* Bi2CaMg2 [P-3m1], native Mg interstitial, growth conditions giving the lowest defect formation energy: r2SCAN+rVV10 with HSE06 band edges (remark: further charges may be stable) formation energy E_f of the defect with charge +2 for a Fermi level at the top of the valence band 0.27 eV, formation energy E_f of the defect with charge +1 for a Fermi level at the top of the valence band 0.72 eV, formation energy E_f of the defect with charge 0 for a Fermi level at the top of the valence band 1.44 eV
* C12H16CaK2N12O16 [C2/m], Ba-for-K substitution: hybrid DFT (HSE06) (remark: further charges may be stable) E(+1/0) - E_VBM 5.60 eV, donor ionization energy (+1/0) 0.61 eV
* Hf2N3Y2 [C2/m], (001) surface, top layer Hf, then N: DFT (r2SCAN) vacuum work function 3.74 eV
* AlN0.933Sb0.067 [P63mc], substitutionally disordered alloy: DFT (r2SCAN) heat of formation -1.34 eV atom⁻¹